Simulation summary

Calculations on the reaction Si3H8* → SiH3SiHSiH3* + H* on Ni-terminated δ-Ni2Si(100) (axes b < a < c) with r2SCAN+rVV10//rev-vdW-DF2 (remark: the same calculation in rev-vdW-DF2 missed its lab check; the barrier may be too low, as DFT didn't follow the whole path; it probably has a faster way to split) yield an apparent activation barrier, referenced to the gas-phase reactant of -3.42 eV.
With r²SCAN, we obtain for polar orthorhombic (Pca21) HfO2 with Ca on 3.12% of the cation sites and compensating vacancies on 1.56% of the O sites ((001) film at -1% biaxial strain, one quasi-random Hf31CaO63 cell, uniform polarization reversal through the tetragonal structure) (remark: not checked against measurements) an energy offset of the reversed-polarization state from the starting state, without dopant migration of 18.6 meV per formula unit and a P$_{sp}$ (half the switching charge along c) of 50.9 μC cm⁻².
Calculations on the surface reaction SiH$_2$Cl$_2$_ads → SiH$_2$Cl_ads + Cl_ads on single-crystal Rh(211) with harmonic transition-state theory on RPBE//rev-vdW-DF2 (remark: it probably has a faster way to split; the saddle is mainly another motion than the bond's breaking; further bonds break past the saddle; the reactant is unbound in this method, so this means little) yield a log10 k$_{fwd}$ (s⁻¹) at 200 °C of 11.9, a log10 k$_{fwd}$ (s⁻¹) at 300 °C of 12.1 and a log10 k$_{fwd}$ (s⁻¹) at 400 °C of 12.1.
With r2SCAN ΔSCF on HSE06 geometries, we obtain for a Hf atom (bonded to 5 O at 1.96 to 2.24 Å; 2.1 Å from the defect's centre; 0.6 Å into the amorphous HfO2 from the interface) at an O vacancy with added NH (charge +4; 0.4 Å into the amorphous InGaZn4O7 from the interface) in a stack of amorphous HfO2 on amorphous InGaZn4O7 (remark: atoms' shifts narrowly missed their lab check; one small model of the interface; includes a wider rearrangement of the stack; atoms move off their sites; the passivant doesn't stay bonded at the defect; the frozen core made Hf's shifts 21% too large in test molecules) an E$_B$ − ⟨E$_B$⟩ for Hf 4f (average taken inside the amorphous HfO$_2$ without the defect) of 0.40 eV.
With r²SCAN, we obtain for an O atom (bonded to 1 In and 3 Zn; 3.03 Å from the defect) at an O vacancy (charge 0; the missing O was bonded to 2 In and 2 Zn; nearest metals Zn at 1.6 Å, Zn at 1.8 Å, In at 1.9 Å, In at 2.8 Å and Zn at 2.9 Å) in amorphous indium zinc oxide with an atomic In:Zn ratio of 1:3 (remark: not checked against measurements; a learned potential made the glass; with the core hole its sign may differ) an initial-state contribution to the O 1s binding energy shift from the average over O atoms in the defect-free film of -0.09 eV and an initial-state O 1s core-level binding energy shift relative to the same atom in the defect-free structure of 0.09 eV.
With r2SCAN+rVV10, we obtain for calcium- and tin-codoped wurtzite GaN, with 16.7% and 16.7% of cation sites occupied, respectively (unstressed, disorder represented by a single Ga$_{32}$Ca$_8$Sn$_8$N$_{48}$ quasirandom cell) (remark: not checked against measurements) a piezoelectric coupling coefficient k$_t$^2 of 4.3 %.
Calculations on an O atom (bonded to 1 Ga and 3 Zn; 3.64 Å from the defect) at an O vacancy holding two H (charge +2; as one H on metal and a hydroxyl; the missing O was bonded to 1 In, 2 Ga and 1 Zn; nearest metals Zn at 1.8 Å, In at 2.0 Å, Ga at 2.4 Å, Ga at 2.8 Å and Ga at 3.2 Å) in amorphous oxide with a metal composition of In:Ga:Zn = 1:2:1 with r²SCAN (remark: such values missed their lab check; a learned potential made the glass; includes a lasting rearrangement of the glass; the sign means little, as η is near 1) yield a ¹⁷O NMR quadrupolar coupling parameter C_Q of -1.76 MHz and an EFG asymmetry parameter η of 0.90.
Calculations on the band of the antisymmetric N-C stretch of CH3 bonded to N (mixed with the skeletal bend at Si bonded to two C and two N; one mode per cell) at the reacting site after the step N-H* + SiMe2(NMe2)2 → N-SiMe2(NMe2)* + HNMe2 on β-Si$_3$N$_4$(0001) covered with NH$_2$ (6.0 nm⁻²) and NH (6.0 nm⁻²) (cell covering 1.5 square nanometres) with PBEsol (remark: such values missed their lab check in r2SCAN+rVV10; the product may have lower forms) yield a harmonic frequency of 1190 1/cm.
Calculations on an O atom (bonded to 2 In and 1 Zn at 1.90 to 2.07 Å) in amorphous oxide with a metal composition of In:Ga:Zn = 1:1:4 (defect-free, melt-quenched sample 2) with r2SCAN with semicore states (remark: such values missed their lab check; a learned potential made the glass) yield a ¹⁷O NMR quadrupolar coupling parameter C_Q of 4.50 MHz.
With scalar-relativistic r2SCAN, we obtain for the Cr–Re pair (neutral atoms, isolated) (Cr → Re (at rest), vs. E$_{lab}$, classical scattering on the repulsive part of V(r), lowest state found) (remark: not checked against measurements) a nuclear stopping cross section at 128 eV of 167 eV Å², a nuclear stopping cross section at 384 eV of 337 eV Å², a nuclear stopping cross section at 1279 eV of 663 eV Å² and a nuclear stopping cross section at 3838 eV of 1090 eV Å².
Calculations on acac ligand detachment from Ru(acac)3* to give Ru(acac)2* + acac* on Ru(0001) with H preadsorbed at 7.5 × 10¹⁴ atoms/cm² (1.59 nm² cell, acac: acetylacetonate) with harmonic transition-state theory on RPBE//rev-vdW-DF2 (remark: any barrier to entering the layer is left out; DFT didn't follow the whole path; may be too fast, as any rise to the separated fragments isn't counted) yield a log₁₀ of the reaction probability per gas-surface collision at 300 °C, without blocking by the layer of -26.1.
Calculations on SiBrCl$_2$* dissociation to SiCl$_2$* + Br* over Si-terminated TiSi(210) (lattice constants b < c < a) with harmonic transition-state theory on RPBE//rev-vdW-DF2 yield a log10 k$_{fwd}$ (s⁻¹) at 200 °C of 11.9, a log10 k$_{fwd}$ (s⁻¹) at 300 °C of 12.0, a log10 k$_{fwd}$ (s⁻¹) at 400 °C of 12.1 and a log₁₀(k_−1/s⁻¹), reverse step, per site with θ = 1 for each reacting adsorbate, T = 300 °C of 11.6.